Computed values

Formula  Theory  Remark  Rate per path of exchange with a surface atom (25 °C) [s⁻¹]  Rate per path of exchange with a surface atom (100 °C) [s⁻¹]  Rate per path of exchange with a surface atom (250 °C) [s⁻¹]  Rate per path of exchange with a surface atom (400 °C) [s⁻¹]
Hf adatom on Pt(100)  transition-state theory on PBEsol with r²SCAN+rVV10's prefactor  the same calculation in r2SCAN+rVV10 missed its lab check on barriers; the prefactor is assumed, and may be tenfold off  3.8  900  450000  1.4e+07
isolated W adatom on Cu(111) with 25% Ag in the top layer  transition-state theory on r²SCAN+rVV10  not checked against measurements; the added element's arrangement is assumed; the prefactor is assumed, and may be tenfold off  0.012  8.8  16000  980000
isolated Mo adatom on Ta(110) with 25% Mg in the top layer  transition-state theory on PBEsol with r²SCAN+rVV10's prefactor  not checked against measurements; the adatom is metastable, as it's lower once it enters or rearranges the surface; the added element's arrangement is assumed; the prefactor is assumed, and may be tenfold off  0.070  47  80000  4.9e+06
one W atom adsorbed on two Pd monolayers grown pseudomorphically on Ru(0001)  transition-state theory on PBEsol  not checked against measurements; the added element's arrangement is assumed; the prefactor is assumed, and may be tenfold off  0.16  110  200000  1.3e+07
isolated Mo adatom on Al(111) with 25% Ta in the top layer  transition-state theory on r²SCAN+rVV10  not checked against measurements; the added element's arrangement is assumed; the prefactor is assumed, and may be tenfold off  4.5e-06  0.022  350  74000
one Ni adatom on strained Au(111) (ε<sub>xx</sub> = ε<sub>yy</sub> = +1.5%)  transition-state theory on RPBE with r²SCAN+rVV10's prefactor  not checked against measurements; the prefactor is assumed, and may be tenfold off  300000  7.9e+06  3.3e+08  2.6e+09
Ni adatom on Rh(100)  transition-state theory on RPBE with r²SCAN+rVV10's prefactor  the same calculation in r2SCAN+rVV10 missed its lab check on barriers; the prefactor is assumed, and may be tenfold off  3.9e-08  0.00040  15  5400
one Co atom adsorbed on two Ag monolayers grown pseudomorphically on Mo(110)  transition-state theory on RPBE with r²SCAN+rVV10's prefactor  not checked against measurements; a lower site may have been missed; the added element's arrangement is assumed; the prefactor is assumed, and may be tenfold off  2e+06  3.6e+07  9.5e+08  5.9e+09
Re adatom on Ir(100)  transition-state theory on RPBE with r²SCAN+rVV10's prefactor  the same calculation in r2SCAN+rVV10 missed its lab check on barriers; the prefactor is assumed, and may be tenfold off  23  3900  1.3e+06  3.4e+07
Si adatom on Ag(100)  transition-state theory on PBEsol with r²SCAN+rVV10's prefactor  the same calculation in r2SCAN+rVV10 missed its lab check on barriers; the prefactor is assumed, and may be tenfold off  130000  4.3e+06  2.4e+08  2.3e+09
one Co adatom on strained Ti(0001) (ε<sub>xx</sub> = ε<sub>yy</sub> = +1.5%)  transition-state theory on RPBE with PBEsol's prefactor  not checked against measurements; the adatom is metastable, as it's lower once it enters or rearranges the surface; functionals disagree on its spin; the prefactor is assumed, and may be tenfold off  5.4e-08  0.00050  17  5500
Si adatom on Pd(100)  transition-state theory on RPBE with PBEsol's prefactor  the same calculation in r2SCAN+rVV10 missed its lab check on barriers; the program warned about an electronic state; the slab's magnetism may be an artefact; the prefactor is assumed, and may be tenfold off  1.2e+06  2.8e+07  1e+09  7.7e+09